Calculated properties

With r2SCAN on HSE06 geometries, we obtain for N replacing O in monoclinic hafnia (charge +2, spin 1/2, on the O site with 3 Hf at a mean 2.08 Å, about C1 symmetry) a sum of Hf atomic spin populations of 0.01 electrons, a sum of N atomic spin populations of 0.77 electrons and a sum of O atomic spin populations of 0.23 electrons.